Simulation summary

Crystal & Space group & System & Functional & Remark & Formation energy [eV] \\
\hline
CaAuAs & P63/mmc & neutral As vacancy, 24-atom cell, from the pure elements & PBE & doubtful: it includes the strain energy of another functional's geometry & 2.02 \\
ZnSiPAs & R3m & As_P⁰, 28-atom simulation cell, with respect to the elemental phases & PET-OMat-S (machine-learned potential) & - & 0.39 \\
ordered W₀.₅Mo₀.₅Al₅ & P312 & Vac_Al⁰ (site 4 of 5), 36-atom simulation cell, with respect to the elemental phases & PBEsol & - & 2.05 \\
SnGeSi & P3m1 & neutral Ge vacancy (next to 3 Ge and 1 Si), 36-atom cell, from the pure elements & PBE+D3(BJ) & doubtful: it includes the strain energy of another functional's geometry & 2.37 \\